First-principles data

interstitial H in amorphous In-Ga-Zn oxide (In:Ga:Zn = 10:1:1), charge -1, as a hydroxyl whose O is bonded to In at 2.24 Å, In at 2.32 Å, In at 2.38 Å, with the next O 1.88 Å from H; r²SCAN (remark: a learned potential made the glass; this method's wavenumbers just missed their lab check); harmonic O–H stretch wavenumber 3372 cm⁻¹; bond length d(O-H) 0.984 Å; q_Bader(H) 0.57 e
a-In-Ga-Zn-O (In:Ga:Zn = 1:2:1) containing an H_i defect, charge -1, as a hydroxyl whose O is bonded to Ga at 1.85 Å, Zn at 1.95 Å, with the next O 1.52 Å from H; r²SCAN (remark: a learned potential made the glass; this method's wavenumbers just missed their lab check); harmonic O–H stretch wavenumber 2835 cm⁻¹; bond length d(O-H) 1.008 Å; q_Bader(H) 0.63 e
H at an interstitial site in low-density amorphous InGaZnO4, ρ = 5.53 g cm⁻³, charge +1, as a hydroxyl whose O is bonded to In at 2.13 Å, In at 2.13 Å, with the next O 2.37 Å from H; r²SCAN (remark: a learned potential made the glass; this method's wavenumbers just missed their lab check); harmonic O–H stretch wavenumber 3642 cm⁻¹; bond length d(O-H) 0.972 Å; q_Bader(H) 0.60 e
H at an interstitial site in amorphous Ga-Zn oxide (Ga:Zn = 1:5 at. ratio), charge +1, as a hydroxyl whose O is bonded to Zn at 2.00 Å, Zn at 2.11 Å, Zn at 2.14 Å, with the next O 2.16 Å from H; r²SCAN (remark: a learned potential made the glass; this method's wavenumbers just missed their lab check); harmonic O–H stretch wavenumber 3610 cm⁻¹; bond length d(O-H) 0.972 Å; q_Bader(H) 0.57 e